Calculated properties

Calculations on an N atom (in C10H30N5Ta; bonded to 2 C and Ta, and to Ga of the surface; one of 2 alike) of reacted Ta(NMe2)5 (split into C8H24N4Ta (on Ga and O) and C2H6N (on Ga)) on bare, unpassivated amorphous InGaZnO4 (adsorption density 0.86 nm⁻²) with r2SCAN ΔSCF on r2SCAN+rVV10 geometries (remark: its lab check passed, but had no case like this; one small patch, and a learned potential made the glass; other products may be lower) yield a core-level N 1s binding energy (from the vacuum level of the adsorbate-free surface, calibrated to one measured line) of 404.23 eV.

Calculations on the V_O-2H complex in a-InGaZnO with In:Ga:Zn = 3:1:1 (n = 8 electron-trap sites, EF = E_CBM) with DFT (r2SCAN) (remark: a learned potential made the glass; not checked against measurements) yield a share of sites whose stable charge is +2 of 100 %.

With RPBE//r2SCAN+rVV10, we obtain for the reaction O-H* + SiH2(NHtBu)2 → O-SiH(NHtBu)2* + H2 (first ligand exchange) on a-SiO2 slab with a surface OH concentration of 4.1 per nm² (periodic cell with a 1.45 nm² cross section) (remark: not checked against measurements; one patch of a glass that a learned potential made) an adsorption energy before reaction (negative if bound) of 0.17 eV, a reaction energy (from the separated reactants to the separated products) of -0.65 eV, a reaction energy (from the separated reactants to the separated products, at the best site found) of -0.84 eV, a reaction energy (from the separated reactants to the adsorbed products, before desorption) of -0.61 eV and a desorption energy of the gaseous product of -0.04 eV.

With transition-state theory on r2SCAN+rVV10, we obtain for benzaldehyde adsorbed on amorphous HfO2 surface bearing 6.7 OH groups per nm² (lateral cell area: 1.19 nm²) (remark: not checked against measurements; one patch of a glass that a learned potential made) a Arrhenius activation energy of molecular desorption (250 °C) of 1.28 eV, a log10 of the prefactor of molecular desorption in s⁻¹ (250 °C) of 18.0, a log10 of the rate constant of molecular desorption in s⁻¹ (150 °C) of 2.8, a log10 of the rate constant of molecular desorption in s⁻¹ (250 °C) of 5.7, a log10 of the rate constant of molecular desorption in s⁻¹ (350 °C) of 7.6 and a log10 of the rate constant of molecular desorption in s⁻¹ (450 °C) of 9.0.